Computed values

Cd$_{14}$Se$_{16}$Ti (space group P$\bar{4}$2m) | HSE06 | computed bandgap energy 1.76 eV
In$_2$SSe$_2$ (space group R$\bar{3}$m) | DD-r2SCANH with spin-orbit coupling | lowest direct band-to-band transition energy minus band gap in DD-r2SCANH 0.45 eV
kesterite Ag$_2$Se$_4$SiZn | r2SCAN+rVV10 | E$_{form}$ -0.45 eV/atom
La$_6$O$_8$Te$_5$Th$_2$ (space group I4/mmm) | r2SCAN | fraction of the Wulff shape covered by the predominant {hkl} family 85 % | equilibrium morphology flatness 10.56 | elongation of the equilibrium morphology 1
AsC$_2$Na$_3$ (space group R$\bar{3}$m) | r2SCAN | magnetic moment per atom 0.00 μB per atom
In$_{16}$MnPbSb$_{32}$Sn$_8$Zn$_6$ (space group P$\bar{4}$2m) | r2SCAN+rVV10 (remark: the magnetic order is undecided) | magnetic moment per atom 0.08 μB per atom
BaO$_3$Zr (space group Imma) | a fit to the RPA's screening (on r2SCAN's bands) | reciprocal screening length 1.42 Å⁻¹
Mn3WN4 (space group Pmn21), compare: mixture | PBEsol | PBEsol equilibrium volume 9.90 Å^3/atom | PBEsol formation enthalpy ΔH$_f$ at 0 K -0.327 eV/atom | largest magnetic moment on any atom in GGA-PBEsol 1.48 Bohr magnetons
AsOSmZn (space group R$\bar{3}$m) | r2SCAN | V/N 18.2 Å^3/atom
BaP$_{10}$Si$_7$(001) slab (space group P1) | r2SCAN+rVV10 (remark: may be polar) | surface energy 0.91 J/m^2
K$_2$Li$_6$Te$_6$Th (space group R$\bar{3}$) | r2SCAN+rVV10 | magnetic moment per atom 0.00 μB per atom
AsGaIr$_2$Ta$_2$(110) slab (space group I$\bar{4}$2d) | r2SCAN | surface energy 2.47 J/m^2